DFT results

In3Ga2P4As [R3m] | GGA-PBEsol | hole eff. mass (directional harmonic avg.) 0.113 m_0
Li2PbHfSe4 [No. 25], at 1 GPa | WC (remark: doubtful) | hole eff. mass (directional harmonic avg.) 0.396 m_0
21R-SiC, +1% biaxial strain in the (0001) plane | GFN1-xTB (tight binding) | hole eff. mass (directional harmonic avg.) 0.884 m_0 | E(ε) − E(0) 3.407 meV/atom | mean biaxial stress (tension positive) 4.760 GPa; vs experiment: unstrained SiC (α, P63mc): hole mass 1 m_e (weighted average)
InGaAlP3 [No. 156] | revPBE | hole eff. mass (directional harmonic avg.) 0.271 m_0
rhombohedral Al4C3, +3% biaxial strain in the (0001) plane, other dimensions held | DFT-LDA | hole eff. mass (directional harmonic avg.) 0.770 m_0 | E(ε) − E(0) 26.94 meV/atom | mean biaxial stress (tension positive) 12.15 GPa
Mo2S3Se [No. 156] | PBE+D3(BJ) | hole eff. mass (directional harmonic avg.) 0.785 m_0
GeInSb3S7 [No. 156] | r²SCAN+rVV10 | hole eff. mass (directional harmonic avg.) 0.693 m_0
Cs2HfF6 [No. 164] | DFT-LDA (remark: doubtful) | hole eff. mass (directional harmonic avg.) 2.268 m_0
Sr2HfZrO6 [No. 53] | GGA-PBEsol (remark: doubtful) | hole eff. mass (directional harmonic avg.) 2.198 m_0
PbZnSSe [No. 160] | BLYP | hole eff. mass (directional harmonic avg.) 1.370 m_0
Pb5S2Se3 [R-3m] | r²SCAN (remark: doubtful) | hole eff. mass (directional harmonic avg.) 0.139 m_0
Y2ScGaN4 [No. 160], on the lattice of Y2ScInN4 | r²SCAN+rVV10 | hole eff. mass (directional harmonic avg.) 0.688 m_0
brannerite-type CdV2O6, +1% biaxial strain in the (010) plane | r²SCAN+rVV10 | hole eff. mass (directional harmonic avg.) 1.160 m_0
Na3AsSe3 [No. 198], -1.2% biaxial strain in the (001) plane | GGA-PBEsol (remark: doubtful: the k-points may have missed a band edge, or a crossing of bands) | hole eff. mass (directional harmonic avg.) 1.855 m_0
Ba2ZrSnO6 [No. 123] | LAK (remark: doubtful) | hole eff. mass (directional harmonic avg.) 1.186 m_0
In9Ga3Se6TeS5 [P31m], -3% biaxial strain in the (0001) plane, other dimensions held | PBE+D3(BJ) | hole eff. mass (directional harmonic avg.) 0.281 m_0 | E(ε) − E(0) 15.82 meV/atom | mean biaxial stress (tension positive) -3.170 GPa